Computed values

HSE06 predicts that Zr3GeO8 in I-42m has a computed widest gap near the Fermi level of 5.777 eV and a computed gap between filled and empty levels of 5.777 eV. DD-PBE0 gives Lu(Ca) (site 1 of 2) in NaCa2AgBr6 (sodium calcium silver bromide) in R3 (1-in-6 replacement) (remark: doubtful: the run may have ended in a false, metastable or unconverged electronic or spin state) a computed widest gap near the Fermi level of 3.809 eV, a computed gap between filled and empty levels of 0.000 eV, a net spin moment of the cell of 0.500 μB and a largest spin moment on one atom of 0.170 μB. HSE06 gives Br(Se) in HgGa4As4Se in R3m (1-in-4 replacement) a computed widest gap near the Fermi level of 0.854 eV and a computed gap between filled and empty levels of 0.000 eV. HSE06 predicts that Ga3Al5P7As in R3m has a computed widest gap near the Fermi level of 2.115 eV and a computed gap between filled and empty levels of 2.115 eV. HSE06 gives Mg6TiO8 (magnesium titanium oxide) in Fm-3m a computed widest gap near the Fermi level of 5.457 eV and a computed gap between filled and empty levels of 5.457 eV. PBEsol gives a neutral Rb interstitial in Rb6AlSb3 in P21/m (40-atom cell) a computed widest gap near the Fermi level of 0.458 eV and a computed gap between filled and empty levels of 0.000 eV. HSE06 gives BeZnTe2 (beryllium zinc telluride) in Cm a computed widest gap near the Fermi level of 2.776 eV and a computed gap between filled and empty levels of 2.776 eV. DD-RSH-CAM predicts that V(S)^{0} (site 1 of 5) in Mg2Zn4S5Se in Cm (36 atoms per supercell) (remark: doubtful: the step to a band edge, which was taken from another method's bands, may not hold here) has a computed widest gap near the Fermi level of 3.886 eV and a computed gap between filled and empty levels of 3.886 eV. HSE06 predicts that Ge(Sn) in Cu2HgSnTe4 (copper mercury tin telluride) in I-42m (1-in-4 replacement) has a computed widest gap near the Fermi level of 0.348 eV and a computed gap between filled and empty levels of 0.348 eV. SCAN predicts that Ge(Mg) in spinel Mg2SiO4 (1-in-8 replacement) has a computed widest gap near the Fermi level of 2.332 eV and a computed gap between filled and empty levels of 2.332 eV. Experiment gives undoped Mg2SiO4 (forsterite, Pnma) an optical gap of 7.5 eV (single crystal, onset of absorption, possibly excitonic, band gap may be higher, optical transmission). HSE06+D3(BJ) gives ZrTi2Sn2S10 (zirconium titanium tin sulfide) in P3m1 a computed widest gap near the Fermi level of 1.228 eV and a computed gap between filled and empty levels of 1.228 eV. GW (G0W0 from r²SCAN) predicts that Ir(Rh) in CuRhSiS4 in Imma (1-in-4 replacement) has a computed widest gap near the Fermi level of 1.632 eV and a computed gap between filled and empty levels of 1.632 eV.